Computed values

BFeY (P4/nmm, No. 129), +1% (001) biaxial strain / PBEsol+DMFT / largest lasting moment of a d shell in the paramagnet 0.393 μB / largest instantaneous moment of a d shell 1.747 μB / mass enhancement of the quasiparticles 1.307
NbCo3 (I4/mmm) / LDA / net moment 0.37 μB per atom [observed: NbCo3 (C15, Fd-3m): saturation moment per atom = 0.128 μB]
C18H4F4N4S4 (P-1, No. 2), under 4.5 GPa / rVV10 (remark: doubtful: the cell isn't fully relaxed) / hole mass (harmonic mean over directions) 1.273 m_e
NiPdSi5Sr (Imm2, No. 44) / PET-OMat-S (machine-learned potential) / energy of formation -0.25 eV per atom